Calculated properties

Formula & Space group & System & Method & Remark & Result & measured \\
\hline
Al8V4Sc & I4/mmm & v_V⁰ center, relative to the pure elements, supercell of 26 atoms & WC & doubtful: it includes the strain energy of another functional's geometry & E_form 1.90 eV & - \\
Pt5Cr & Cmmm & (010) face, 11.7 Å thick & r2SCAN & - & nearest-neighbor distance averaged over all atoms 2.696 Å; film thickness measured between the outermost atomic centers 9.621 Å; minimum atomic pair distance r_min 2.660 Å & - \\
CdS & Pmmn & Se_S center (site 1 of 2), 1 of 12 replaced & r2SCAN+rVV10 & - & calculated largest Eg near the Fermi energy 1.520 eV; calculated E_LUMO − E_HOMO 1.520 eV & undoped CdS (phase not stated): band gap = 2.4 eV (bulk macrocrystals) \\
AuPt12Sb3 & P4/mmm & - & r2SCAN+SOC & - & electronic DOS in a window of about ±0.4 eV centered on the Fermi energy 0.489 states/eV per atom & - \\
Li2NaSb & Fm-3m & - & MS0 & - & calculated largest Eg near the Fermi energy 1.094 eV; calculated E_LUMO − E_HOMO 1.094 eV & - \\
Bi2Ge3O9 & P63/m & Fe_Ge center, 1 of 6 replaced & HSE06 & - & calculated largest Eg near the Fermi energy 1.901 eV; calculated E_LUMO − E_HOMO 1.842 eV; M_tot per cell 4 μ_B; maximum local spin moment 3.261 μ_B & - \\
Sn5Ge8C & Cm & neutral Ge vacancy (site 3 of 8), 42-atom cell & r2SCAN & - & calculated E_LUMO − E_HOMO 0.000 eV & - \\
Zn9Ni2Hf3 & Immm & (010) face, 9.1 Å thick & PBEsol & - & E_vac − EF 4.48 eV & - \\
BiInCsH & P3m1 & - & r2SCAN & - & calculated minimum direct energy gap 0.219 eV & - \\
AuIrTi & C2/m & (100) face, 13.1 Å thick & r2SCAN & - & nearest-neighbor distance averaged over all atoms 2.647 Å; film thickness measured between the outermost atomic centers 11.86 Å; minimum atomic pair distance r_min 2.553 Å & - \\
GaPdY & Pnma & (001) face, 15.0 Å thick & HSE06 & - & calculated band gap Eg 0.00 eV & - \\
Hg2CdS3 & Cc & P_S center (site 3 of 3), 1 of 18 replaced & r2SCAN & - & substitutional energy 1.71 eV & - \\
InCu3 & P63/mmc & (0001) face, 4.3 Å thick & MS-PBEl & - & electronic DOS in a window of about ±0.2 eV centered on the Fermi energy 0.444 states/eV per atom & - \\
ScYCSe & R3m & Sc_Y⁰ center, relative to the pure elements, supercell of 64 atoms & PET-MAD-S 1.6 (machine-learned potential) & - & E_form 0.13 eV & - \\
rock-salt TiC & - & - & LDA & - & electronic DOS in a window of about ±0.4 eV centered on the Fermi energy 0.165 states/eV per atom & - \\
Mo3NbTa2 & P4/mmm & V_Ta⁰ center, cell size N_atoms = 24 & r2SCAN & - & electronic DOS in a window of about ±0.4 eV centered on the Fermi energy 0.812 states/eV per atom & - \\